DFT results

monoclinic ScTaNb$_{2}$C$_{4}$ (P2/m) was studied in r²SCAN, where its calculated E$_{g}$ (with SOC) equals 0.00 eV.

Within r²SCAN, trigonal Ca$_{3}$Pd$_{4}$Bi$_{2}$As$_{2}$ (P-3m1) is found to have a calculated E$_{g}$ (with SOC) of 0.00 eV.

tetragonal Ba$_{2}$Pt (P4$_{2}$/mnm) was studied in r²SCAN, where its calculated E$_{g}$ (with SOC) equals 0.00 eV.

Within r²SCAN, tetragonal Pd$_{5}$AuP (P4/mmm) is found to have a calculated E$_{g}$ (with SOC) of 0.00 eV.

Within r²SCAN, tetragonal HgTl$_{2}$Pb$_{2}$ (I4/mmm) is found to have a calculated E$_{g}$ (with SOC) of 0.00 eV.

orthorhombic CuPaSe$_{3}$ (Cmcm) was studied in r²SCAN, where its calculated E$_{g}$ (with SOC) equals 0.00 eV.

Within r²SCAN, tetragonal Y$_{5}$Ru$_{2}$Au (I4/mcm) is found to have a calculated E$_{g}$ (with SOC) of 0.00 eV.

triclinic La$_{3}$YPt$_{4}$ (P-1) was studied in r²SCAN, where its calculated E$_{g}$ (with SOC) equals 0.00 eV.

monoclinic NiPt$_{2}$Te$_{4}$ (C2/m) was studied in HSE06, where its calculated E$_{g}$ (with SOC) equals 0.00 eV.

Within HSE06, ZnInSnSe4 (Imma) is found to have a calculated E$_{g}$ (with SOC) of 0.00 eV.

cubic Fe$_{3}$Sb (Fm-3m) was studied in r²SCAN, where its calculated E$_{g}$ (with SOC) equals 0.00 eV.

Within r²SCAN, AuZn2 (Pnma) is found to have a calculated E$_{g}$ (with SOC) of 0.00 eV.

Within HSE06, BaAu2InBi (I-4m2) is found to have a calculated E$_{g}$ (with SOC) of 0.00 eV.

monoclinic Y$_{2}$IrSi (P2$_{1}$/m) was studied in r²SCAN, where its calculated E$_{g}$ (with SOC) equals 0.00 eV.

monoclinic V$_{2}$W$_{4}$Al$_{3}$C$_{3}$ (C2/c) was studied in r²SCAN, where its calculated E$_{g}$ (with SOC) equals 0.00 eV.

Within r²SCAN, orthorhombic Ti$_{3}$Ga$_{2}$Sn (Cmmm) is found to have a calculated E$_{g}$ (with SOC) of 0.00 eV.